MgZnO2 (Pmc21) with Mo on 12.5% of the Mg sites (2.6×10²¹ cm⁻³) (ordered alloy, periodic array of neutral dopants, at the undoped r2SCAN lattice, site symmetry 1, no spin-orbit coupling) was studied in TASK on r2SCAN geometries (remark: not checked against measurements; the host is distorted throughout the cell; another form is close in energy, and other methods may prefer it), where its computed band center of the majority-spin Mo d states within the gap relative to E$_{VBM}$ equals 2.19 eV, its computed bottom of the Mo d level in the majority-spin channel within the bandgap, relative to the valence band maximum equals 1.90 eV, its computed E$_{top}$(Mo d, majority spin, in gap) − E$_{VBM}$ equals 2.55 eV, its occupation of the Mo d level in the gap, majority spin equals 100 % and its percentage of the majority-spin Mo d level in the gap residing on Mo equals 64 %.